DFT results

We ran rev-vdW-DF2 on Co(CO)2(a) → Co(CO)(a) + CO(a), CoAl(110), Al/Co termination (remark: this method puts whole depositions too far uphill) and found that its ΔrE for separately adsorbed species is 0.15 eV.
When an H atom (neighbours Ga at 1.63 Å (which has 3 O), Zn at 1.73 Å (3 O); nearest O at 2.66 and 2.72 Å) at an O vacancy holding one H (charge +1; as H on metal; the missing O was bonded to 2 Ga and 1 Zn; nearest metals Ga at 1.7 Å, Zn at 1.8 Å, Ga at 2.8 Å, Zn at 3.4 Å and Ga at 3.7 Å) in amorphous InGaZnO4 of low density (5.24 g/cm³) is calculated with HSE06 on r²SCAN geometries (remark: such values missed their lab check, which had only other elements; a learned potential made the glass; the structure isn't a minimum in HSE06; includes a lasting rearrangement of the glass), the ²H quadrupole coupling constant C_Q is 0.097 MHz and the quadrupolar asymmetry parameter ηQ is 0.08.
When the gas-phase ion-pair formation e⁻ + Mo(NMe2)2 → Mo(NMe2)⁺ + NMe2⁻ + e⁻ is calculated with r²SCAN-D4//ωB97X-D3(BJ) (remark: not checked against measurements), the thermochemical threshold Eth(0 K) is 8.69 eV.
We ran BEEF-vdW + harmonic transition-state theory on rescaled rev-vdW-DF2 geometries and vibrations on inward hopping of Si atoms at the NiAl(110) surface with Al/Ni termination (1.4 Si atoms/nm², from its most stable site on the surface to that 2.15 to 4.3 Å deep) (remark: not checked against measurements) and found that its rate constant at 200 °C expressed as log₁₀(k/s⁻¹) is -29.2, its rate constant at 300 °C expressed as log₁₀(k/s⁻¹) is -22.0 and its rate constant at 400 °C expressed as log₁₀(k/s⁻¹) is -16.9.
We ran ωB97M-V//ωB97X-D3(BJ) on the gas-phase ligand exchange MoH2Cp2 + SiH2I2 → MoHCp2I + SiH3I and found that its Eckart-barrier tunneling enhancement factor at the highest saddle point at 100 °C is 1, its Eckart-barrier tunneling enhancement factor at the highest saddle point at 200 °C is 1, its Eckart-barrier tunneling enhancement factor at the highest saddle point at 300 °C is 1 and its Eckart-barrier tunneling enhancement factor at the highest saddle point at 400 °C is 1.
When the gas-phase dissociation Mo(NtBu)2(OH) → Mo(NtBu)2 + OH is calculated with PBE0-D3(BJ)//ωB97X-D3(BJ) (remark: not checked against measurements; a ground state's spin is unsure), the bond dissociation energy (BDE) at 0 K is 4.71 eV.
We ran r²SCAN + defect scattering theory on Si_Ag in Ag (#225) and found that its dρ_0/dc (c → 0) is 5.49 μΩ cm per at.%.
When the reaction [C4H9O3P]H* + HfCp(NMe2)3 → [C4H9O3P]Hf(C5H5)(NMe2)2* + HNMe2 (HfCp(NMe2)3 = (cyclopentadienyl)tris(dimethylamido)hafnium) at a full inhibitor layer of butylphosphonic acid (bound by BuPO3H2 + OH* → PC4H10O3* + H2O; 3.4 per nm²), less one molecule per cell, on amorphous SiO2 with 4.1 OH per nm² (1.45 nm² cell, gas at 10 Pa) is calculated with transition-state theory on HSE06-D3(BJ)//r²SCAN+rVV10 (remark: not checked against measurements; an upper limit; one patch of a glass that a learned potential made; the slab has a lower form; with estimated vibrations), the log10 of the probability of reaction per gas-surface collision at 250 °C is 0.0.
When the gas-phase reaction CH3CH2SH + Si(O)(OSiH3)2 → Si(OH)(OSiH3)2(SCH2CH3) (second reactant: a molecular model of a silanone, which is an Si=O; surface modeled: silica) is calculated with PW6B95-D3(BJ)//ωB97X-D3(BJ) (remark: not checked against measurements), the 298 K reaction enthalpy is -244.8 kJ/mol.
When rutile TiO2 ((101) film strained 25% of the way to the lattice of SnO2, space group P21/c, the ideal rutile cell's axes) is calculated with LDA (remark: the same calculation in r2SCAN+rVV10 missed its lab check; its symmetry isn't settled; r2SCAN+rVV10 missed a lab check of how strain shifts anatase's soft mode; undoped rutile TiO2 comes out much too soft), the soft-mode wavenumber along a is 67 cm^-1, the soft-mode frequency along the b axis is 77 cm^-1, the soft-mode frequency ωs in the c direction is 67 cm^-1, the soft-mode fraction of the ionic dielectric constant along a is 0.64, the proportion of the ionic dielectric response along b arising from the soft phonon is 0.37 and the fractional soft-mode contribution to ε_ion along c is 0.84.
When an O atom (of a hydroxyl; neighbours Zn at 2.08 Å (which has 4 O), In at 2.17 Å (5 O), In at 2.31 Å (5 O); H at 1.009 Å; 1.01 Å from the defect) at interstitial H (charge +1; as a hydroxyl; nearest metals Zn at 2.4 Å, In at 2.5 Å, In at 2.6 Å, In at 2.7 Å and In at 2.7 Å) in amorphous In-Ga-Zn oxide (In:Ga:Zn = 4:1:1) is calculated with HSE06 ΔSCF on r²SCAN geometries (remark: a learned potential made the glass; without the cell's charged background, about 0.2 eV higher per unit of positive charge), the core-electron binding energy shift ΔCEBE of O 1s from the O mean in the defect-free film is 1.21 eV.
When Vac_O in sapphire (Al2O3) (in its lowest form at each charge) is calculated with HSE06 (remark: the supercell may bias an open shell's anisotropy; not checked against measurements), the thermodynamic transition level ε(+1/0) relative to the valence band maximum at a hydrostatic volumetric strain of -1.5% is 4.004 eV, the thermodynamic transition level ε(+1/0) relative to the valence band maximum at a hydrostatic volumetric strain of +1.5% is 4.095 eV, the CTL (+1/0) referenced to the valence band edge, -2% in-plane biaxial strain on (001) is 3.897 eV, the CTL (+1/0) referenced to the valence band edge, +2% in-plane biaxial strain on (001) is 3.997 eV, the CTL (+1/0) from the valence band edge at -1% strain, [100] uniaxial loading, most favourable orientation is 4.019 eV and the CTL (+1/0) from the valence band edge at +1% strain, [100] uniaxial loading, most favourable orientation is 4.036 eV.
We ran r²SCAN+rVV10//rev-vdW-DF2 on the surface reaction CH3CH2OH(ads) + Cl(ads) → CH3CH2O(ads) + HCl(ads) on Co(0001) (remark: not checked against measurements) and found that its ΔrE for separately adsorbed species is 1.01 eV.
When Fe on Al's site at the intrinsic stacking fault on (111) in AlAs (F-43m) (charge 0) is calculated with PBEsol on r²SCAN geometries (remark: not checked against measurements), the segregation energy at the site closest to the fault plane (negative = bound) is 0.001 eV and the E_seg at the most stable site near the fault, negative for binding is -0.016 eV.
We ran ωB97M-V//ωB97X-D3(BJ) on the reactant complex of the gas-phase reaction Hf(CH3O)3Cp + SiH3OH → Hf(OSiH3)(CH3O)3 + CpH (singlet; second reactant: a molecular model of a lone silanol, in its smallest model; surface modeled: silica) (remark: not checked against measurements) and found that its enthalpy minus the summed enthalpies of the isolated reactants, all at 298 K is -54.4 kJ/mol.
When the etch reaction InF3(s) + 2 pyridine(g) → InF3(py)2(g) (py = pyridine) of crystalline InF3 (R-3c) is calculated with r²SCAN+rVV10, the energy of the overall reaction per atom removed is 0.79 eV.